Calculated properties

According to DD-r2SCAN, copper incorporated on the hafnium sublattice in m-HfO₂ (net magnetization 1 μB (q = 0), 2 μB (q = -1), metastable geometry for q = 0) (remark: the same atoms are lower as another defect; may be a broken-symmetry spin state; the spin is unsure; from an extrapolated curve; such values missed their lab check) has a relaxation energy (charge 0, from the geometry of charge -1) of 1.12 eV and a Huang Rhys factor (charge 0, from the geometry of charge -1) of 33.

At the DFT (r2SCAN) level, the silver interstitial in α-quartz SiO₂ (net magnetization 1 μB (q = 0), 0 μB (q = -1), metastable geometry for q = 0) (remark: one charge is never the lowest (negative U); such values missed their lab check) shows a relaxation energy (charge 0, from the geometry of charge -1) of 1.02 eV, a Huang Rhys factor (charge 0, from the geometry of charge -1) of 24, an effective phonon energy (charge 0, along the 0/-1 configuration coordinate) of 32 meV, a relaxation energy (charge -1, from the geometry of charge 0) of 1.11 eV, a Huang Rhys factor (charge -1, from the geometry of charge 0) of 25 and an effective phonon energy (charge -1, along the 0/-1 configuration coordinate) of 36 meV.

According to HISS, a nitrogen-on-aluminum antisite in w-AlN (total spin moment of 1 μB in the -1 charge state and 2 μB in the -2 charge state) (remark: from an extrapolated curve; such values missed their lab check) has a relaxation energy (charge -2, from the geometry of charge -1) of 4.67 eV.

According to DD-r2SCAN, a vacancy of Ga next to a vacancy of N in wurtzite GaN in P63mc (net spin 0 μB at charge 0 and 1 μB at charge -1) (remark: a lower electronic state was found; such values missed their lab check) has a relaxation energy (charge 0, from the geometry of charge -1) of 1.88 eV and a relaxation energy (charge -1, from the geometry of charge 0) of 1.37 eV.

According to HISS, mercury incorporated on the silicon sublattice in 4H-SiC (Si(h) site, total magnetization 2 μ_B (q = 0) and 1 μ_B (q = -1)) (remark: such values missed their lab check) has a relaxation energy (charge 0, from the geometry of charge -1) of 0.32 eV, a Huang Rhys factor (charge 0, from the geometry of charge -1) of 8.4, an effective phonon energy (charge 0, along the 0/-1 configuration coordinate) of 30 meV, a relaxation energy (charge -1, from the geometry of charge 0) of 0.36 eV, a Huang Rhys factor (charge -1, from the geometry of charge 0) of 8.5 and an effective phonon energy (charge -1, along the 0/-1 configuration coordinate) of 35 meV.

According to DFT (r2SCAN), cobalt incorporated on the hafnium sublattice in HfZrO₄ in Pc (net magnetization 2 μB (q = +1), 3 μB (q = 0), metastable geometry for q = 0) (remark: the same atoms are lower as another defect; a lower electronic state was found; from an extrapolated curve; such values missed their lab check) has a relaxation energy (charge +1, from the geometry of charge 0) of 0.93 eV and a Huang Rhys factor (charge +1, from the geometry of charge 0) of 24.

According to DFT (r2SCAN), phosphorus incorporated on the silicon sublattice in beta-Si₃N₄ (total spin moment of 1 μB in the -2 charge state and 0 μB in the -3 charge state) (remark: it has rearranged away from the named sites; one charge is never the lowest (negative U); such values missed their lab check) has a relaxation energy (charge -2, from the geometry of charge -3) of 1.29 eV, a Huang Rhys factor (charge -2, from the geometry of charge -3) of 26, an effective phonon energy (charge -2, along the -2/-3 configuration coordinate) of 44 meV, a relaxation energy (charge -3, from the geometry of charge -2) of 1.27 eV, a Huang Rhys factor (charge -3, from the geometry of charge -2) of 22 and an effective phonon energy (charge -3, along the -2/-3 configuration coordinate) of 52 meV.

According to hybrid DFT (HSE06), a missing gallium atom in beta-Ga₂O₃ in C2/m (4-coordinate Ga site, mean Ga–O bond length 1.84 Å, spin-only moments 1 μB (charge -2) and 0 μB (charge -3), charge -3 in a higher-lying local minimum) (remark: one charge is never the lowest (negative U); an unsure charge correction; such values missed their lab check) has a relaxation energy (charge -2, from the geometry of charge -3) of 1.23 eV, a Huang Rhys factor (charge -2, from the geometry of charge -3) of 30, an effective phonon energy (charge -2, along the -2/-3 configuration coordinate) of 36 meV, a relaxation energy (charge -3, from the geometry of charge -2) of 1.31 eV, a Huang Rhys factor (charge -3, from the geometry of charge -2) of 29 and an effective phonon energy (charge -3, along the -2/-3 configuration coordinate) of 40 meV.

According to HISS, the magnesium interstitial in diamond cubic Si (total spin moment of 0 μB in the +2 charge state and 1 μB in the +1 charge state) (remark: depends on the cell's size; such values missed their lab check) has a relaxation energy (charge +2, from the geometry of charge +1) of 0.01 eV, a Huang Rhys factor (charge +2, from the geometry of charge +1) of 0.17, an effective phonon energy (charge +2, along the +2/+1 configuration coordinate) of 33 meV, a relaxation energy (charge +1, from the geometry of charge +2) of 0.01 eV, a Huang Rhys factor (charge +1, from the geometry of charge +2) of 0.16 and an effective phonon energy (charge +1, along the +2/+1 configuration coordinate) of 32 meV.

At the DFT (r2SCAN) level, a pair made of a missing oxygen atom and tin incorporated on the gallium sublattice in InGaZnO₄ in P2/m (cation-ordered structure, O site coordinated by 2 Ga + 2 Zn, average distance 1.99 Å, total magnetic moment 0 μB for q = +3 and 1 μB for q = +2, metastable configuration for q = +3) (remark: one charge is never the lowest (negative U); the pair isn't bound at some charges; one charge would lose its carrier to a band; such values missed their lab check) shows a relaxation energy (charge +3, from the geometry of charge +2) of 0.92 eV, a Huang Rhys factor (charge +3, from the geometry of charge +2) of 49, an effective phonon energy (charge +3, along the +3/+2 configuration coordinate) of 15 meV, a relaxation energy (charge +2, from the geometry of charge +3) of 1.30 eV, a Huang Rhys factor (charge +2, from the geometry of charge +3) of 58 and an effective phonon energy (charge +2, along the +3/+2 configuration coordinate) of 19 meV.

According to DD-r2SCAN, the iridium interstitial in ZB GaAs (net magnetization 2 μB (q = +1), 1 μB (q = 0), metastable geometry for q = +1) (remark: the spin is unsure; such values missed their lab check) has a relaxation energy (charge +1, from the geometry of charge 0) of 0.29 eV, a Huang Rhys factor (charge +1, from the geometry of charge 0) of 32, an effective phonon energy (charge +1, along the +1/0 configuration coordinate) of 9 meV, a relaxation energy (charge 0, from the geometry of charge +1) of 0.25 eV, a Huang Rhys factor (charge 0, from the geometry of charge +1) of 21 and an effective phonon energy (charge 0, along the +1/0 configuration coordinate) of 11 meV.

At the DFT (r2SCAN) level, rhodium incorporated on the aluminum sublattice in alpha-Al₂O₃ in R3̄c (total spin moment of 2 μB in the -2 charge state and 1 μB in the -3 charge state) (remark: one charge is never the lowest (negative U); from an extrapolated curve; such values missed their lab check) shows a relaxation energy (charge -3, from the geometry of charge -2) of 2.18 eV.